tantalum nitride (Fm-3m), free-standing 0.47 nm thick (110) film, 3-layer slab | RPBE on rescaled r²SCAN geometries (remark: not checked against measurements) | energy per atom relative to the bulk crystal at 0 K 0.498 eV atom⁻¹ | excess energy normalized by the nominal surface area at 0 K 1.72 J/m2